Simulation summary

When Y2Ni4Al3 (Cmce) is calculated with r²SCAN, the modulus of elasticity in shear is 44 GPa and the Young modulus is 117 GPa. When Mn2Ga2C (P63/mmc) is calculated with r²SCAN, the modulus of elasticity in shear is 79 GPa and the Young modulus is 194 GPa. When LiCaB9 (C2/m) is calculated with r²SCAN, the modulus of elasticity in shear is 81 GPa and the Young modulus is 206 GPa. We ran r²SCAN+U on BiFeO4 (Pnc2) and found that its modulus of elasticity in shear is 70 GPa and its Young modulus is 183 GPa. We ran r²SCAN+U+rVV10 on PdV2F12 (P-1) and found that its modulus of elasticity in shear is 15 GPa and its Young modulus is 38 GPa. When Zr2OsPd2Cd2 (I4/mmm) is calculated with r²SCAN, the modulus of elasticity in shear is 42 GPa and the Young modulus is 112 GPa. We ran r²SCAN+rVV10 on NaAgMgSnO4 (P21/c) and found that its modulus of elasticity in shear is 45 GPa and its Young modulus is 120 GPa. When Ta5Au4C3 (P3m1) is calculated with r²SCAN, the modulus of elasticity in shear is 84 GPa and the Young modulus is 222 GPa.